Calculated properties

Compound  Case  Theory  Remark  Result
aqueous-phase scission of the tantalum–oxygen bond in TaO(OH)₂-OTaO(OH)₂ (a molecular model for Ta₂O₅) by H₂O₂ (whose oxygen–oxygen bond stays intact)  1 M etchant, 3 more waters treated explicitly, bond from the metal to the incoming group forms first  PBE0-D3(BJ)/SMD//B3LYP-D4  this method missed its lab check; the change with temperature is unreliable; the metal has fewer neighbors than in many solids, so may react far more easily than its film; the metal may hold too few waters; ωB97M-V's barriers on metals are below measured ones; forms with a further bridge, which can be much lower, were left out  log10 of the pseudo-first-order Eyring rate constant per bond in s⁻¹ at 80 °C and 1 mol/L etchant 4.1
shorted GaN thin-film capacitor (wurtzite structure, (0001) orientation) with WN(0001) electrodes terminated by nitrogen  ferroelectric: 8 cation layers, single domain, electrodes: NiAs-type WN strained to the ferroelectric, interfaces: abrupt  r2SCAN+rVV10  not checked against measurements; an electrode reconstructed  normal component of the electric field within the film (negative if directed against the polarisation) 0.4 MV/cm